r2SCAN meta-GGA predicts that AgHf4N2S (space group P-6m2) has a ρ(300 K) of 44.5 μΩ-cm.
GGA-PBEsol gives Pd2LaMgSi (space group I-4m2) a ρ(300 K) of 52.5 μΩ-cm.
GGA-PBEsol predicts that NiPd2RuGe2 (space group P-4m2) has a ρ(300 K) of 68.0 μΩ-cm.
GGA-PBEsol gives ordered TiIn0.5Ga0.5 (space group P4/mmm) (on the lattice of Ti2InAl) a ρ(300 K) of 20.2 μΩ-cm.
GGA-PBEsol gives HfZr2C2 (space group R-3m) (on the lattice of HfTi2C2) a ρ(300 K) of 15.5 μΩ-cm.
GGA-PBEsol predicts that GaZn2Nb (space group P4/mmm) has a ρ(300 K) of 6.9 μΩ-cm.
r2SCAN meta-GGA predicts that PdCuZn4 (space group C2/m) has a ρ(300 K) of 6.7 μΩ-cm.
GGA-PBEsol gives AlB2 (space group P6/mmm) (remark: doubtful) a ρ(300 K) of 3.6 μΩ-cm.